{"formula": "O6RbV3", "sg": "P21/c", "xc": "r²SCAN+U", "formation energy [eV per atom]": -2.42}